Calculated properties

Formula  System  Functional  Remark  Result
Si(100)-(2×1), with one H on each dimer atom  reaction Si-H* + MoO2Cl2 → Si-MoO2Cl* + HCl (ligand exchange on a hydrogen-ended surface), 1.18 nm² cell  RPBE//r²SCAN+rVV10  not checked against measurements  E_ads of the unreacted molecule (negative = bound) 0.42 eV; ΔE_rxn from the separated reactants to the separated products 1.07 eV; reaction energy ΔE, separated reactants → adsorbed products (before desorption) 1.30 eV; desorption energy of the gas-phase product -0.23 eV
amorphous SiO2 with a surface OH density of 4.1 nm⁻²  etch step (*O)3SiF + COF2(g) → (*O)2SiF2 + *OCOF (COF2 breaking the Si-O back bond), at the Si that starts bonded to F at 1.58, O at 1.60, O at 1.61 and O at 1.63 Å, whose 1.63 Å bond breaks, 1.45 nm² cell  HSE06-D3(BJ)//r²SCAN+rVV10 with a CCSD(T) cluster correction  not checked against measurements; one patch of a glass that a learned potential made; one site of one small amorphous model; the reference surface relaxed to a lower form; the surface is metastable, as it has a lower form  adsorption energy ΔE_ads of the unreacted species (more negative = more strongly bound) -0.42 eV; energy of reaction (infinitely separated reactants to product) -1.70 eV
β-Si3N4(0001) surface with 6.0 NH2/nm² and 6.0 NH/nm²  reaction N-H* + Si2Cl6 → N-Si(SiCl3)Cl2* + HCl (first ligand exchange; SiCl3 = trichlorosilyl), 1.50 nm² cell  RPBE//r²SCAN+rVV10  not checked against measurements  E_ads of the unreacted molecule (negative = bound) 0.84 eV
adsorbate-free AlN(10-10)  reaction Mg(C5H5)2(g) → MgC5H5* + C5H5* (dissociative adsorption; MgC5H5 goes to the N atom and C5H5 to the Al atom) at two bonded surface atoms (bare Al and bare N), 1.23 nm² cell  r²SCAN+rVV10  not checked against measurements; crowded by its periodic images  E_ads of the unreacted molecule (negative = bound) -3.51 eV
Cl-terminated Si0.5Ge0.5(100)-(2×1) surface with one Cl per dimer atom  etch step (*Si)GeCl3 + HCl(g) → *SiH + GeCl4(g) (HCl breaking the last Ge-Si back bond; once the site has reacted with 2 Cl2), at a site where one Ge atom starts bonded to Cl at 2.17, Cl at 2.17, Cl at 2.17, Si at 2.52 Å, 1.22 nm² cell  rev-vdW-DF2//r²SCAN+rVV10  not checked against measurements; includes the strain of a crowded layer; one random arrangement of the alloy  adsorption energy E_ads prior to reaction, with negative values for exothermic adsorption -0.20 eV; ΔE_rxn (separated reactants → separated products) -1.68 eV; reaction energy before product desorption, relative to the separated reactants -1.96 eV; desorption energy of the volatile product 0.29 eV
fluorinated wurtzite ZnO(0001), with 5.6 bridging F per nm²  etch step *ZnF + HF(g) → *ZnF-F + H (on 1 O) (HF splitting its H-F bond), at a site with one O that starts bonded to Zn at 1.93, Zn at 1.93, Zn at 1.93 and Zn at 1.98 Å, 1.08 nm² cell  RPBE//r²SCAN+rVV10  not checked against measurements; the polar slab has an unscreened field  adsorption energy ΔE_ads of the unreacted species (more negative = more strongly bound) -0.59 eV; energy of reaction (infinitely separated reactants to product) 0.17 eV
bare (0001) surface of α-Al2O3  reaction H2 → H* + H* (dissociative adsorption), 1.37 nm² cell  rev-vdW-DF2//r²SCAN+rVV10  not checked against measurements  E_ads of the unreacted molecule (negative = bound) -0.17 eV; E_rxn (product vs. separated reactants) -0.42 eV
Ge(100)-(2×1), SH + H on every dimer, non-alternating (all SH on the same side of the dimer row)  reaction S-H* + SiMe3(NMe2) → S-SiMe3* + HNMe2 (first ligand exchange), 1.28 nm² cell  r²SCAN+rVV10  not checked against measurements  E_ads of the unreacted molecule (negative = bound) -0.59 eV; ΔE_rxn from the separated reactants to the separated products -0.44 eV; reaction energy ΔE, separated reactants → adsorbed products (before desorption) -0.81 eV; desorption energy of the gas-phase product 0.36 eV
fluorinated beta-Ga2O3(010), 11.6 F/nm²  ligand transfer F* + Hhfac → hfac* + HF, which hands hfac to a top Ga atom (originally bonded to 3 F and 2 O), 1.37 nm² cell  HSE06-D3(BJ)//r²SCAN+rVV10  not checked against measurements; the surface is metastable, as it has a lower form  adsorption energy E_ads prior to reaction, with negative values for exothermic adsorption -1.26 eV; ΔE_rxn (separated reactants → separated products) -0.47 eV; reaction energy before product desorption, relative to the separated reactants -1.15 eV; desorption energy of the volatile product 0.67 eV; overall reaction energy for the lowest-energy surface structure found, separated reactants to separated products -0.59 eV
hydroxylated monoclinic HfO2(001), with 7.6 bridging OH per nm²  reaction O-H* + AlMe2(OiPr) → O-AlMe(OiPr)* + CH4 (first ligand exchange), 1.06 nm² cell  HSE06-D3(BJ)//r²SCAN+rVV10  not checked against measurements  binding energy of the reactant to the surface (negative if bound) -2.94 eV; ΔE_rxn (separated reactants → separated products) -2.75 eV; final-state energy with the by-product desorbed, referenced to the isolated reactants (best site found) -4.36 eV; ΔE (separated reactants → adsorbed products, before desorption) -2.98 eV; E_des of the gas-phase product 0.23 eV
bilayer-stepped 4H-SiC(0001):H surface  reaction CH4(g) + H* → CH3* + H2(g) (exchange with a surface group; the two bonds swap partners) at a surface C atom at a step's edge, 2.62 nm² cell  ωB97M-V//r²SCAN+rVV10  not checked against measurements  E_ads of the unreacted molecule (negative = bound) -0.17 eV; ΔE_rxn from the separated reactants to the separated products 1.19 eV
hydroxylated bixbyite In2O3(111) with 3.4×10¹⁴ cm⁻² bridging OH groups  reaction O-H* + ZnMe2 → O-ZnMe* + CH4 (first ligand exchange), 1.78 nm² cell  r²SCAN+rVV10  not checked against measurements  E_ads of the unreacted molecule (negative = bound) -1.06 eV; ΔE_rxn from the separated reactants to the separated products -0.79 eV; best-site reaction energy including product desorption, from separated reactants to separated products (best of the sites found) -1.44 eV; reaction energy ΔE, separated reactants → adsorbed products (before desorption) -1.08 eV; desorption energy of the gas-phase product 0.28 eV